First-principles data

| Formula | Case | Method | Result |
|---|---|---|---|
| the first intermediate in the aqueous cleavage of the B-O bond of BF2-OSi(OH)3 (a cluster model of borosilicate glass) by HF with HCl | 3 further explicit waters, etchant at 1 mol/L, its parts already together, associative path; at this point: adduct | B3LYP-D4/C-PCM | length of the B–O bond to the leaving group 1.468 Å |
| product complex of the gas-phase ligand exchange Ru(acac)3 + BH3 → RuH(acac)2 + BH2OC(CH3)(CHC(CH3)(O)) | doublet; acac: acetylacetonate | ωB97X-D3(BJ) | d(B–O) for the bond formed by the reaction 1.53 Å; B–O Mayer BO (bond made in the reaction) 1.57 |
| first transition state in the aqueous cleavage of the B-O bond of B(OH)F-OSi(OH)3 (a cluster model of borosilicate glass) by HF with H3PO4 | 3 further explicit waters, etchant at 1 mol/L, its parts already together, associative path; at this point: B-F forms and H transfer | B3LYP-D4/C-PCM | length of the B–O bond to the leaving group 1.359 Å; unsigned wavenumber of the imaginary mode 243 cm^-1; B-F distance (forming bond) 2.086 Å; angle of the bond being formed to the leaving-group bond 99 ° |